SCAN run on NaPb2LaSnSe5 (Cm, #8) finished: magnetic moment = 0.00 Bohr magnetons per atom
r2SCAN run on Rb2RaCu (P-3m1) finished: cell volume per atom = 61.8 Å3/atom
r2SCAN run on Ba2CuAu (P63/mmc, #194) finished: mass per unit volume = 5.79 g/cm³, E_hull (compound itself excluded from the hull) = 21 meV/atom, E_coh per atom = 3.25 eV/atom, density of states at the Fermi energy = 0.54 per eV per atom
r2SCAN with independent particles and r2SCANh's gap, where absorption reaches 1 per μm run on Ga2Se5 (I4/m, #87), gap: own, wavelength: 800, thickness: 500 (remark: by direct transitions alone, 0.03 eV above the indirect gap) finished: threshold energy hν for an absorption coefficient of 1 per micron = 2.44 eV
r2SCAN run on La2Zr2O5S2 (I4/mmm) finished: cell volume per atom = 18.0 Å3/atom
r2SCAN run on CdIn4Sn (Cmmm, #65) finished: cell volume per atom = 25.9 Å3/atom
r2SCAN+rVV10 run on CuTeSeI (P21/c, #14) finished: formation energy from the elements = -0.15 eV/atom
r2SCAN run on LiO2 (P63/mmc, #194) finished: theoretical energy gap = 0.00 eV
HSE06 run on Li2Ti2NiPdIn2 (P-4m2) finished: theoretical minimum vertical gap between the valence and conduction bands = 0.95 eV
r2SCAN+rVV10 run on Pb3Bi2Te6 (Fddd, #70) finished: wavenumber of the softest optical phonon = -41 cm⁻¹, ω_max(Γ) with LO–TO splitting = 125 cm⁻¹
r2SCAN run on ScZrNi (Fmmm, #69) finished: cell volume per atom = 18.4 Å3/atom
AMSET (on r2SCAN's bands) run on LaGa3O6 (C2/c, #15), wavelength: 213, thickness: 1200, diameter: 40, bias: 3, gap: HSE06, bands: semilocal, electron mobility: 122 (remark: with an input set by hand) finished: hole drift mobility in the photodiode = 2.4 cm² V⁻¹ s⁻¹
r2SCAN run on La4Al4Ge6Si12O13 (Immm, #71) finished: magnetic moment = 0.00 Bohr magnetons per atom
r2SCAN+rVV10 run on CdTe2 (Pnnm, #58) finished: cell volume per atom = 31.8 Å3/atom
r2SCAN run on NbIr2B2 (Imm2) finished: magnetic moment = 0.00 Bohr magnetons per atom
r2SCAN+rVV10 run on Be3As2 (I-42d, #122) finished: cell volume per atom = 14.7 Å3/atom
HSEsol run on OF2 (Aea2, #41) finished: theoretical minimum vertical gap between the valence and conduction bands = 6.42 eV, mass per unit volume = 1.46 g/cm³, E_hull (compound itself excluded from the hull) = 45 meV/atom
r2SCAN+U+rVV10 run on CuNOF6 (C2) finished: formation energy from the elements = -0.86 eV/atom
Boltzmann equation in r2SCAN run on GdLu3O6 (R3, #146), temperature: 300 (remark: without scattering by spins) finished: average lattice thermal conductivity at 300 K from the Boltzmann transport equation with r2SCAN = 11.48 W m⁻¹ K⁻¹, smallest principal value of the lattice thermal conductivity tensor at 300 K calculated with the r²SCAN functional = 10.8 W m⁻¹ K⁻¹, highest-to-lowest directional ratio of lattice thermal conductivity κl at 300 K obtained by solving the BTE with r2SCAN force constants = 1.10
a learned potential, in random cells that it relaxed and DFT didn't run on Ta3Ru2 (R-3m, #166) finished: ordering energy from a machine-learning potential, with cells relaxed by the potential rather than by DFT = 160 meV/atom
r2SCAN+rVV10 run on Te (Pm-3m, #221) finished: mass per unit volume = 6.62 g/cm³, E_coh per atom = 2.42 eV/atom, density of states at the Fermi energy = 0.547 per eV per atom [experiment: Te (P3121): density = 6.232 g/cm³ (298 K), cohesive energy = 47 kcal/mol, or 2.04 eV per atom]
r2SCAN run on La3MnO7 (Cmcm, #63) finished: G = 56 GPa, elastic modulus (E) = 146 GPa
r2SCAN run on Ti5HgB8 (R-3m, #166) finished: bulk modulus K = 212 GPa
r2SCAN+U run on Cr16O23 (P2, #3) finished: cell volume per atom = 9.9 Å3/atom
r2SCAN run on IrPS (Pmn21, #31) finished: bulk modulus K = 195 GPa
r2SCAN run on calcite-type InBO3 (R-3c, #167) finished: G = 77 GPa, elastic modulus (E) = 202 GPa
r2SCAN+rVV10 run on CsRb2VTe4 (Cmc21, #36) finished: cell volume per atom = 42.5 Å3/atom
r2SCAN run on Cu5Te4 (Pmm2, #25) finished: current spin polarization (I_maj − I_min)/(I_maj + I_min) = 0.00 %, smallest principal value of the plasma frequency tensor = 2.49 eV, largest principal plasma frequency = 4.61 eV, product of bulk resistivity and electron mean free path = 18.0 10⁻¹⁶ Ω m², ρ × λ (best axis) = 13.0 10⁻¹⁶ Ω m², resistivity × electron MFP, worst axis = 42.1 10⁻¹⁶ Ω m²
Boltzmann equation in r2SCAN+U run on Hg2Ni3SbO8 (P43212), temperature: 300 (remark: without scattering by spins) finished: average lattice thermal conductivity at 300 K from the Boltzmann transport equation with r2SCAN+U = 1.87 W m⁻¹ K⁻¹, lattice thermal conductivity along the least conductive direction at 300 K (BTE, r2SCAN+U) = 1.80 W m⁻¹ K⁻¹, lattice thermal conductivity anisotropy κ_max/κ_min at 300 K (r2SCAN+U, BTE) = 1.12
r2SCAN+rVV10 run on NbNi4P16 (C2/c, #15) finished: cell volume per atom = 14.6 Å3/atom
r2SCAN+rVV10 run on MgInN2 (I-42d, #122) finished: current spin polarization (I_maj − I_min)/(I_maj + I_min) = -100 %, vF (rms) = 2.85 10⁵ m/s, smallest principal value of the plasma frequency tensor = 2.43 eV, product of bulk resistivity and electron mean free path = 22.8 10⁻¹⁶ Ω m², ρ × λ (best axis) = 21.2 10⁻¹⁶ Ω m², resistivity × electron MFP, worst axis = 26.9 10⁻¹⁶ Ω m²
HSE06 run on MoO3 (Pna21), wavelength: 193 finished: HSE06 refractive index at 193 nm = 1.77, Δn at 193 nm (HSE06 bands) = 0.904